inward diffusion of O at the Al/Co-terminated CoAl(110) surface (the most weakly bound atom of an adsorbed layer of 10.3 O atoms/nm² (7 per cell), with the others left on the surface, from its most stable site on the surface to that up to 2.15 Å deep) was studied in BEEF-vdW on rescaled rev-vdW-DF2 geometries (remark: not checked against measurements; magnetic, but relaxed without spin), where its overall barrier height excluding zero-point energy equals 1.41 eV.
Within LAK on r²SCAN geometries, a Ga atom (bonded to 6 O; to 5 O without the defect; 3.67 Å from the defect) at an O vacancy holding one H (charge -1; as H on metal; the missing O was bonded to 3 Ga; nearest metals Ga at 1.4 Å, Zn at 2.0 Å, Ga at 2.3 Å, Zn at 3.0 Å and Ga at 3.2 Å) in amorphous In-Ga-Zn oxide (In:Ga:Zn = 1:2:1) (remark: such values missed their lab check; a learned potential made the glass; metals trap two of the electrons, and in HSE06 such forms are almost never as stable as charge +1) is found to have a ⁷¹Ga quadrupolar coupling constant C_Q of 16.3 MHz.
Within transition-state theory on optB88-vdW//r²SCAN+rVV10, the reaction Si-H* + SiMe3(NMe2) → Si-NMe2* + SiHMe3 (SiMe3(NMe2) = (dimethylamino)trimethylsilane) on Si(100)-(2×1) with two H per dimer, one on each dimer atom (cell footprint 1.18 nm², gas pressure set to 10 Pa) (remark: r2SCAN+rVV10 missed its lab check on sticking probabilities; with estimated vibrations) is found to have a log10[k(250 °C)/s⁻¹] for the adsorbed precursor state reacting of -3.8.
Within r²SCAN, Si:B (Fd-3m, [B] = 3.9×10²⁰ cm⁻³, 0.781% of Si sites) (periodically doped with neutral impurities, r2SCAN cell parameters from before doping) (remark: not checked against measurements) is found to have a SOC-induced change in E_VBM − EF (undoped host, rigid-band approximation, same hole concentration) of 0.015 eV.
Within harmonic transition-state theory on RPBE//rev-vdW-DF2, the step in which adsorbed CH3N(C)CH2CNCH and adsorbed O react to give adsorbed CH3N(C)CH2CNC and adsorbed OH on Ni(111) is found to have a log10 of the site-normalized forward rate constant in s⁻¹ at unit coverages, 200 °C of 0.3, a log10 of the site-normalized forward rate constant in s⁻¹ at unit coverages, 300 °C of 2.6, a log10 of the site-normalized forward rate constant in s⁻¹ at unit coverages, 400 °C of 4.2 and a base-10 logarithm of the per-site reverse rate constant in s⁻¹ at 300 °C and unit coverages of 2.8.
Sb-substituted m-phase Hf0.5Zr0.5O2 (P21/c) with a Sb cation fraction of 12.5% and a compensating O-vacancy fraction of 3.12% (zero external stress, random alloy modelled by one Hf14Zr14Sb4O62 SQS) was studied in LDA (remark: not checked against measurements), where its smallest of the three pseudocubic lattice parameters equals 5.111 Å, its intermediate pseudocubic lattice parameter equals 5.148 Å and its longest edge of the pseudocubic cell equals 5.313 Å.
Ru on W's site beside a vacancy of S in free-standing monolayer 2H-WS2 was studied in HSE06 (remark: a hybrid suits the metal reservoir poorly; not checked against measurements), where its formation energy when neutral (from hcp Ru, bcc W and α-S) equals 4.12 eV.
Within r²SCAN+rVV10, W-doped rutile TiO2 (2 W on Ti sites and 1 Ti vacancy per 8 formula units) (most stable configuration found, fully relaxed, C2/m symmetry, ideal rutile axes, a ≤ b) (remark: not checked against measurements; its symmetry isn't settled) is found to have a cell parameter a of 4.634 Å, a b lattice parameter of 4.634 Å, a lattice parameter c of 2.952 Å, a unit-cell volume per formula unit (V/Z) of 31.70 Å3 and a largest cell-angle deviation Δθ_max from 90° of 0.3 deg.
YPd2Ga (Pnma) (r2SCAN structure, axes c < b < a) was studied in r²SCAN, where its Sharvin conductance per unit area through the (111) plane equals 0.446 ×10¹⁵ S/m².
Within LDA on r²SCAN+rVV10 geometries, (111)-oriented polar orthorhombic Hf0.5Zr0.5O2 (space group Pca2_1) between short-circuited (0001)-oriented ruthenium electrodes (6 cation planes thick, ordered alloy, hcp Ru strained to fit the film, abrupt single-domain model, polarization counted from cubic fluorite, with 1/2 O removed and 1/2 F added for each outermost cation at its top interface) (remark: not checked against measurements; such voltages were far off in lab checks, mostly with the wrong sign) is found to have a (φn^top − φn^bottom)/e at zero displacement field of -0.15 V.
an isolated pair of neutral Cl and Sr atoms (lowest electronic state found, spin-unrestricted) was studied in scalar-relativistic Hartree-Fock (remark: unlike r2SCAN's), where its net number of unpaired electrons at 1.2 Å equals 3.
Within r²SCAN, Cl substituting for Ti at the metastable form of the coincidence interface of C54 TiSi2(001) with N-terminated wurtzite AlN(000-1) (substituting on the most compressed Ti site, one solute atom per 0.79 nm², matched at 4:9 surface cells, rotated by 0.1°, AlN strained by 2.5% and 1.9%, with a the shortest axis and c the longest) (remark: not checked against measurements; an idealized interface, with no sites tried inside the AlN; the clean interface may be only metastable; the solute relaxes over 1 Å off that site) is found to have a ΔE_seg from a substitutional site in bulk TiSi2 (negative = attractive) of -3.98 eV.
Within ωB97M-V//ωB97X-D3(BJ), dissociative electron capture by gaseous MoSCl3 to give MoCl3 + S⁻ (remark: not checked against measurements; unsure, as CCSD(T) disagrees) is found to have a thermodynamic threshold (T = 0 K) of 1.63 eV.
Within RPBE//rev-vdW-DF2, NH2 adsorbed on Ir(111) (remark: the same calculation in rev-vdW-DF2 missed its lab check) is found to have a formation energy relative to NH3(g) and H2(g) of 0.08 eV.
Within r²SCAN+rVV10, PCl3 on clean W(110) (intact molecule, surface coverage 0.88 nm^-2) (remark: at best metastable, as a reacted form is lower in r2SCAN+rVV10) is found to have a surface distortion energy of 0.16 eV, an adsorbate deformation energy of 0.54 eV, an interaction energy between the distorted adsorbate and distorted surface of -3.30 eV, a nonlocal dispersion component of E_ads of -0.54 eV, an adsorption-induced change in zero-point energy of 0.00 eV and a maximum adsorbate vibrational wavenumber (harmonic approximation) of 495 cm^-1.
A boron-for-silicon substitution neighboring a boron-for-silicon substitution in 4H-carborundum (#186) (4H polytype, charge -1, spin 1/2, on the hexagonal site of Si and the hexagonal site of Si, about C1 symmetry, nucleus: C with 1 B at 1.67 Å and 2 Si at 1.87 Å, with the most spin) was studied in PBEsol on HSE06 geometries, where its ¹³C Fermi contact term a equals 49.7 MHz, its b(¹³C) (where A∥ = a + 2b) equals 43.6 MHz and its spin-up minus spin-down electron count in the atom's Voronoi cell equals 0.484 electrons.